Formula  Space group  Functional  Calculated band gap [eV]
thorium(IV) silicate  #141  DD-r2SCANH with spin-orbit coupling  8.42